Relaxed structures from a DFT study of interstitial Cu at the Al core of the 90° Shockley partial in AlAs (F-43m)

They can include metastable forms and reference structures, such as a clean host or a free molecule. Learned potentials proposed many of the starting structures, and made any amorphous part.

The defect in the dipole's cell (Al288As288Cu, net moment 1 μB), relaxed in r2SCAN:
577
Lattice="19.6482 -19.728 0.0167 22.0094 19.728 -0.0284 0 0 16.0645" pbc="T T T"
As 20.42 -16.856 0.014
As 15.676 -13.564 0.018
As 22.621 -13.56 0.009
Al 17.998 -12.738 0.017
As 10.99 -10.274 0.026
As 17.974 -10.272 0.011
Al 20.296 -9.45 0.008
As 20.337 -6.987 0.006
As 27.209 -7.021 -0.001
Al 15.719 -6.154 0.001
Al 22.656 -6.158 0.002
Al 29.516 -6.244 0.017
Al 8.608 -6.136 0.017
As 29.556 -3.797 0.002
As 36.25 -3.764 0.019
As 8.514 -3.676 0.014
Al 3.807 -2.869 0.01
Al 18.219 -2.87 -0.001
Al 1.088 0.415 0.01
Al 7.919 0.402 0.013
As 35.467 2.822 0.019
As 21.202 2.879 -0.007
As 14.402 3.023 -0.009
Al 23.534 3.714 -0.01
Al 37.783 3.696 0
Al 16.696 3.766 0.002
As 30.655 6.109 0.035
As 16.752 6.203 0.008
As 23.639 6.173 -0.003
Al 19.051 7.01 0.001
Al 25.971 6.985 0.002
Al 32.993 6.96 0.012
As 12.152 9.413 -0.009
As 26.001 9.45 0.001
As 19.063 9.459 0.006
Al 14.452 10.225 0.026
Al 21.365 10.286 -0.002
Al 28.328 10.273 0.012
As 21.319 12.743 -0.004
As 28.298 12.74 -0.004
Al 16.703 13.517 0.007
Al 23.626 13.565 -0.009
As 23.509 16.023 -0.018
Al 18.863 16.841 -0.009
As 3.422 -0.423 0.05
Al 30.648 3.62 0.085
As 14.421 12.668 0.066
Al 31.847 -3.01 0.173
Al 14.072 0.619 0.229
As 32.247 -0.641 0.536
Al 11.74 0.544 1.268
As 12.26 -3.587 1.856
As 34.756 -0.519 1.938
Al 24.384 0.426 1.928
As 10.932 2.93 1.922
As 16.971 -16.85 2.027
Al 19.277 -16.018 2.026
As 19.169 -13.559 2.022
As 26.053 -13.507 1.991
Al 14.475 -12.771 2.028
Al 21.476 -12.735 2.017
As 14.475 -10.284 2.018
As 21.446 -10.276 2.014
As 28.337 -10.279 1.998
Al 16.81 -9.452 2.021
Al 30.653 -9.52 2.009
Al 9.83 -9.411 2.036
Al 23.75 -9.445 2.013
As 30.645 -7.09 2.009
As 16.856 -6.981 2.022
As 23.781 -6.99 2.009
As 9.842 -6.914 2.022
Al 19.194 -6.161 2.016
Al 26.092 -6.187 2.004
Al 12.194 -6.078 1.952
As 5.028 -3.673 2.028
As 19.334 -3.697 2.018
As 26.185 -3.727 1.997
Al 21.675 -2.857 2.001
Al 28.492 -2.937 2.002
Al 35.142 -2.921 2.041
Al 14.711 -2.829 1.987
As 28.806 -0.478 1.952
As 22.03 -0.408 1.983
Al 4.603 0.429 2.028
Al 17.585 0.414 2.027
Al 39.327 0.421 1.988
As 4.203 2.875 1.998
As 17.775 2.874 2.008
As 24.701 2.877 1.987
Al 34.209 3.558 2.036
Al 20.081 3.713 2.006
Al 27.072 3.673 1.994
Al 6.45 3.782 1.959
Al 13.248 3.765 1.999
As 27.145 6.146 2.005
As 34.151 6.068 2.012
As 13.279 6.203 2.011
As 20.18 6.17 2.008
Al 8.707 7.011 1.966
Al 15.593 6.983 2.015
Al 22.492 7.003 2.006
Al 29.493 6.953 2.046
As 15.604 9.426 2.029
As 29.516 9.443 2.021
As 22.522 9.464 2.007
Al 17.9 10.26 2.014
Al 24.84 10.289 2.007
As 17.859 12.712 2.014
As 24.809 12.754 2.003
Al 20.15 13.553 2.005
Al 27.129 13.589 2.004
As 20.034 16.008 1.994
Al 22.32 16.849 1.989
As 22.004 19.304 1.991
Al 32.93 -6.267 2.108
Al 7.351 -2.801 2.05
As 6.977 -0.351 2.128
As 15.314 -0.431 2.056
As 31.774 2.759 2.133
As 32.892 -3.834 2.207
Al 31.078 0.374 2.378
Cu 10.145 0.993 3.169
As 11.925 -0.494 3.736
Al 11.189 -2.844 3.943
Al 27.69 0.413 3.904
Al 35.871 0.403 3.908
As 20.435 -16.851 4.033
Al 22.729 -16.017 4.031
As 15.684 -13.563 4.031
As 22.624 -13.562 4.027
Al 18.005 -12.738 4.029
Al 24.916 -12.729 4.02
As 10.992 -10.282 4.038
As 17.98 -10.275 4.025
As 24.881 -10.281 4.018
Al 20.3 -9.453 4.022
Al 27.186 -9.491 4.008
Al 13.316 -9.411 4.018
As 27.185 -7.053 4.011
As 20.341 -6.992 4.019
As 13.339 -6.918 3.996
Al 29.502 -6.334 4.014
Al 22.656 -6.159 4.015
Al 15.699 -6.13 4.028
Al 8.683 -6.029 4.033
As 29.497 -3.918 3.991
As 36.285 -3.76 4.04
As 15.808 -3.66 4.036
As 22.783 -3.7 4.01
As 8.709 -3.505 4.03
Al 3.794 -2.869 4.027
Al 18.194 -2.853 4.022
Al 25.102 -2.879 4.003
As 3.458 -0.414 4.018
As 25.39 -0.423 3.98
As 38.229 -0.419 3.996
Al 1.13 0.424 4.009
Al 14.19 0.411 4.039
Al 20.933 0.426 4.023
As 28.217 2.836 4.027
As 14.335 2.87 3.992
As 21.215 2.88 4.01
As 35.476 2.85 4.03
As 7.488 3.096 4.028
Al 16.642 3.699 4.01
Al 23.547 3.713 3.999
Al 37.798 3.702 4.004
Al 9.812 3.79 3.986
As 9.851 6.234 3.974
As 16.723 6.153 4.02
As 23.652 6.177 4.008
Al 12.151 7.018 4.013
Al 19.029 6.982 4.014
Al 25.983 7 4.009
Al 32.994 6.951 4.02
As 19.052 9.437 4.016
As 12.15 9.451 4.015
As 26.023 9.474 4.011
Al 14.462 10.223 4.04
Al 21.356 10.275 4.015
Al 28.355 10.314 4.02
As 21.315 12.733 4.012
As 28.359 12.805 4.008
Al 16.72 13.519 4.03
Al 23.621 13.561 4.008
As 23.502 16.019 3.999
Al 18.89 16.853 4.005
As 18.593 -0.41 4.08
Al 30.636 3.606 4.128
As 30.652 6.096 4.075
As 14.445 12.657 4.072
Al 31.717 -3.04 4.219
Al 7.972 0.708 4.164
As 31.214 -0.621 4.74
Al 10.527 0.601 5.507
As 28.904 -0.617 5.761
As 34.862 -0.469 5.936
As 16.968 -16.848 6.046
Al 19.279 -16.02 6.044
As 19.167 -13.56 6.04
Al 14.513 -12.727 6.037
Al 21.476 -12.738 6.038
As 14.492 -10.255 6.024
As 21.443 -10.279 6.033
As 28.339 -10.265 6.021
Al 30.65 -9.496 6.041
Al 9.829 -9.413 6.043
Al 16.825 -9.442 6.031
Al 23.748 -9.449 6.025
As 30.646 -7.06 6.044
As 16.868 -6.979 6.024
As 23.775 -6.997 6.024
As 9.841 -6.917 6.04
Al 19.203 -6.161 6.026
Al 26.087 -6.209 6.021
Al 12.193 -6.087 6.03
As 26.166 -3.758 6.015
As 5.021 -3.686 6.027
As 19.34 -3.702 6.021
As 12.261 -3.598 6.034
Al 28.479 -3.033 5.988
Al 21.678 -2.862 6.019
Al 35.14 -2.932 6.034
Al 7.339 -2.81 6.024
As 22.034 -0.415 6.027
Al 4.526 0.431 6.041
Al 24.349 0.443 6.002
Al 39.366 0.429 5.989
As 4.197 2.884 6.036
As 17.752 2.869 6.023
As 24.682 2.891 6.016
As 10.978 2.97 5.967
Al 13.278 3.747 6.007
Al 20.07 3.702 6.015
Al 27.039 3.706 6.009
As 13.293 6.19 6.006
As 20.174 6.164 6.021
As 27.134 6.17 6.024
As 34.198 6.158 6.031
Al 8.71 7.022 5.992
Al 15.599 6.983 6.03
Al 22.489 6.995 6.016
As 15.609 9.427 6.045
As 22.52 9.457 6.02
As 29.511 9.459 6.034
Al 17.909 10.249 6.027
Al 24.839 10.281 6.019
As 17.876 12.697 6.026
As 24.807 12.746 6.014
Al 20.161 13.554 6.022
Al 27.126 13.578 6.012
As 20.05 16.013 6.013
Al 22.337 16.855 6.013
As 22.057 19.316 6.006
As 26.051 -13.484 6.056
Al 32.948 -6.285 6.095
Al 14.677 -2.804 6.064
As 6.84 -0.377 6.055
Al 17.404 0.421 6.077
Al 34.292 3.69 6.051
Al 6.439 3.809 6.075
Al 29.48 6.977 6.056
As 32.917 -3.848 6.163
As 15.018 -0.356 6.194
As 31.956 2.825 6.155
Al 32.629 0.441 6.434
As 10.196 -0.431 7.714
Al 10.844 -2.824 7.942
As 25.556 -0.415 7.942
Al 27.941 0.418 7.882
Al 35.97 0.391 7.915
As 22.629 -13.554 8.048
Al 18.004 -12.733 8.049
As 17.977 -10.269 8.044
As 24.893 -10.233 8.04
Al 13.325 -9.438 8.038
Al 20.299 -9.447 8.041
Al 27.207 -9.448 8.029
As 13.37 -6.964 8.017
As 20.34 -6.985 8.039
As 27.23 -6.996 8.032
Al 15.719 -6.154 8.035
Al 22.659 -6.156 8.034
Al 29.543 -6.214 8.046
As 36.281 -3.792 8.029
As 15.855 -3.695 8.031
As 22.793 -3.693 8.028
As 29.61 -3.749 8.034
Al 18.216 -2.87 8.033
Al 25.119 -2.862 8.014
As 18.592 -0.427 8.032
As 38.281 -0.433 8
Al 20.907 0.43 8.016
As 7.618 2.906 8.024
As 21.2 2.882 8.028
As 28.248 2.86 7.992
As 14.413 3.017 8.029
Al 23.531 3.718 8.022
Al 37.801 3.707 8.032
Al 9.874 3.79 7.99
Al 16.698 3.767 8.034
As 9.853 6.226 7.993
As 16.757 6.206 8.038
As 23.637 6.177 8.03
Al 12.162 6.992 8.017
Al 19.055 7.012 8.033
Al 25.969 6.989 8.034
Al 32.991 6.967 8.038
As 12.156 9.427 8.02
As 19.068 9.462 8.039
As 26 9.454 8.033
Al 21.37 10.287 8.031
Al 28.328 10.276 8.042
As 21.328 12.745 8.032
As 28.299 12.744 8.028
Al 16.722 13.491 8.031
Al 23.636 13.569 8.027
As 23.524 16.028 8.021
Al 18.889 16.831 8.021
As 20.432 -16.853 8.057
Al 22.72 -16.016 8.061
As 15.679 -13.557 8.051
Al 24.909 -12.676 8.051
As 10.989 -10.269 8.058
Al 8.61 -6.135 8.051
As 8.518 -3.674 8.05
Al 3.824 -2.863 8.051
As 3.495 -0.41 8.089
Al 1.148 0.423 8.059
Al 7.919 0.44 8.08
As 35.479 2.83 8.053
Al 30.646 3.628 8.109
As 30.653 6.114 8.063
Al 14.459 10.225 8.055
As 14.432 12.668 8.093
Al 31.93 -3.019 8.231
Al 13.993 0.618 8.282
As 32.488 -0.612 8.732
Al 11.669 0.612 9.391
As 34.769 -0.613 9.805
As 12.264 -3.584 9.896
As 28.833 -0.474 9.941
As 26.06 -13.515 10.033
As 21.448 -10.273 10.047
As 28.335 -10.272 10.033
Al 30.652 -9.522 10.041
As 30.642 -7.092 10.041
As 23.786 -6.984 10.042
Al 19.194 -6.16 10.047
Al 26.098 -6.182 10.036
Al 12.193 -6.072 9.989
As 19.333 -3.697 10.05
As 26.195 -3.721 10.023
Al 21.673 -2.856 10.032
Al 28.504 -2.934 10.031
Al 14.707 -2.818 10.019
As 22.029 -0.407 10.016
Al 24.381 0.43 9.959
Al 39.329 0.429 10.022
As 4.223 2.873 10.042
As 10.971 2.928 9.968
As 17.772 2.875 10.042
As 24.698 2.88 10.019
Al 20.076 3.713 10.041
Al 27.068 3.678 10.026
Al 6.477 3.769 10.015
Al 13.237 3.801 10.012
As 27.143 6.149 10.036
As 34.148 6.08 10.04
As 13.298 6.233 10.04
As 20.179 6.171 10.043
Al 8.709 7.019 10.002
Al 15.607 6.994 10.047
Al 22.491 7.003 10.041
As 22.522 9.464 10.042
Al 17.908 10.262 10.049
Al 24.841 10.289 10.042
As 24.812 12.754 10.039
Al 20.157 13.551 10.04
Al 27.133 13.589 10.042
As 20.039 16.009 10.033
Al 22.327 16.85 10.026
As 22.009 19.306 10.018
As 16.976 -16.845 10.061
Al 19.284 -16.015 10.063
As 19.17 -13.557 10.055
Al 14.476 -12.767 10.059
Al 21.478 -12.732 10.053
As 14.475 -10.283 10.052
Al 16.811 -9.451 10.053
Al 9.829 -9.405 10.069
Al 23.752 -9.438 10.05
As 16.857 -6.98 10.055
As 9.842 -6.91 10.057
Al 32.935 -6.31 10.143
As 5.036 -3.674 10.066
Al 35.15 -3.044 10.054
Al 7.358 -2.798 10.095
As 15.278 -0.422 10.094
Al 4.65 0.429 10.094
Al 17.554 0.415 10.064
Al 34.198 3.579 10.056
Al 29.489 6.96 10.074
As 15.613 9.435 10.06
As 29.515 9.448 10.051
As 17.865 12.714 10.053
As 7.029 -0.345 10.205
As 31.764 2.782 10.165
As 32.892 -3.878 10.267
Al 31.072 0.404 10.443
As 11.804 -0.397 11.699
Al 27.713 0.406 11.919
Al 27.184 -9.495 12.045
As 27.181 -7.057 12.045
As 13.339 -6.915 12.029
Al 29.498 -6.343 12.05
Al 22.655 -6.157 12.046
As 29.487 -3.926 12.022
As 22.784 -3.699 12.037
Al 25.103 -2.877 12.028
Al 11.2 -2.768 11.962
As 3.443 -0.423 12.046
As 25.406 -0.422 12
As 38.116 -0.425 11.968
Al 1.119 0.421 12.042
Al 35.73 0.406 11.965
As 14.326 2.866 12.004
As 21.213 2.88 12.044
As 35.448 2.854 12.048
As 7.562 3.015 12.039
Al 16.626 3.694 12.041
Al 23.546 3.712 12.033
Al 37.787 3.694 12.032
Al 9.861 3.786 11.994
As 9.858 6.228 11.999
As 23.652 6.176 12.042
Al 12.155 7.018 12.042
Al 19.026 6.981 12.049
Al 25.984 6.998 12.044
As 12.149 9.45 12.048
As 26.024 9.471 12.045
Al 21.354 10.272 12.05
As 21.312 12.731 12.049
As 28.362 12.803 12.043
Al 23.618 13.557 12.043
As 23.497 16.015 12.036
Al 18.871 16.85 12.032
As 20.436 -16.853 12.067
Al 22.731 -16.021 12.065
As 15.673 -13.57 12.063
As 22.623 -13.565 12.06
Al 17.997 -12.742 12.061
Al 24.919 -12.736 12.055
As 10.991 -10.278 12.07
As 17.976 -10.279 12.057
As 24.879 -10.286 12.052
Al 20.296 -9.454 12.054
Al 13.316 -9.408 12.051
As 20.341 -6.993 12.05
Al 15.698 -6.127 12.06
Al 8.684 -6.016 12.069
As 36.269 -3.763 12.096
As 15.806 -3.659 12.067
As 8.717 -3.496 12.071
Al 3.79 -2.876 12.062
Al 18.191 -2.852 12.054
As 18.589 -0.41 12.106
Al 14.098 0.396 12.063
Al 20.93 0.426 12.055
As 28.216 2.835 12.054
As 30.647 6.111 12.104
As 16.723 6.151 12.053
Al 32.992 6.955 12.055
As 19.05 9.437 12.055
Al 14.464 10.211 12.075
Al 28.356 10.314 12.054
As 14.444 12.642 12.114
Al 16.715 13.511 12.069
Al 30.625 3.628 12.164
Al 31.703 -3.051 12.264
Al 8.045 0.616 12.295
As 31.182 -0.63 12.732
Al 10.369 0.6 13.393
As 28.892 -0.63 13.791
As 26.149 -3.764 14.043
Al 28.462 -3.048 14.021
Al 21.68 -2.862 14.05
As 34.788 -0.461 14.009
Al 24.365 0.438 14.03
Al 39.279 0.415 13.998
As 10.978 2.927 13.978
As 24.685 2.887 14.047
Al 13.262 3.732 14.015
Al 20.065 3.7 14.048
Al 27.043 3.697 14.045
As 13.291 6.179 14.036
Al 8.711 7.001 14.019
Al 22.487 6.99 14.05
As 24.8 12.736 14.048
Al 27.118 13.565 14.044
As 20.029 16.018 14.045
Al 22.317 16.856 14.04
As 21.99 19.313 14.01
As 16.949 -16.855 14.07
Al 19.264 -16.027 14.07
As 19.158 -13.566 14.071
As 26.057 -13.523 14.075
Al 14.509 -12.73 14.072
Al 21.468 -12.742 14.066
As 14.49 -10.257 14.055
As 21.437 -10.283 14.064
As 28.335 -10.285 14.054
Al 23.741 -9.454 14.055
Al 30.645 -9.509 14.075
Al 9.831 -9.411 14.078
Al 16.823 -9.443 14.063
As 30.634 -7.076 14.08
As 16.868 -6.979 14.055
As 23.767 -7.001 14.055
As 9.842 -6.915 14.072
Al 32.935 -6.296 14.131
Al 19.202 -6.161 14.057
Al 26.079 -6.215 14.054
Al 12.19 -6.071 14.056
As 5.007 -3.706 14.059
As 19.341 -3.703 14.05
As 12.253 -3.579 14.054
Al 35.1 -2.921 14.087
Al 7.317 -2.816 14.057
Al 14.669 -2.806 14.094
As 6.749 -0.415 14.115
As 22.045 -0.416 14.053
Al 4.473 0.414 14.088
Al 17.401 0.421 14.097
As 4.205 2.874 14.06
As 17.745 2.869 14.054
Al 34.272 3.684 14.092
Al 6.469 3.76 14.062
As 20.172 6.161 14.055
As 27.137 6.163 14.058
As 34.195 6.154 14.062
Al 15.595 6.978 14.062
Al 29.481 6.978 14.095
As 15.606 9.422 14.083
As 22.517 9.452 14.054
As 29.512 9.459 14.068
Al 17.903 10.252 14.063
Al 24.836 10.274 14.052
As 17.865 12.703 14.071
Al 20.15 13.558 14.054
As 32.889 -3.865 14.202
As 15.015 -0.359 14.198
As 31.935 2.839 14.174
Al 32.517 0.439 14.454
As 10.214 -0.424 15.692
Al 27.959 0.405 15.933
As 13.369 -6.96 16.041
Al 25.117 -2.864 16.049
Al 10.834 -2.807 15.963
As 25.564 -0.42 15.977
As 38.238 -0.428 16.034
Al 20.917 0.427 16.041
Al 35.896 0.361 16.05
As 28.252 2.85 16.028
Al 9.831 3.758 15.96
As 9.851 6.197 16.027
Al 12.158 6.976 16.045
Al 22.711 -16.02 16.074
Al 24.906 -12.694 16.062
As 24.884 -10.251 16.065
Al 27.197 -9.468 16.059
Al 13.324 -9.437 16.069
As 15.855 -3.695 16.06
As 22.791 -3.695 16.06
As 18.6 -0.427 16.05
As 7.592 2.872 16.051
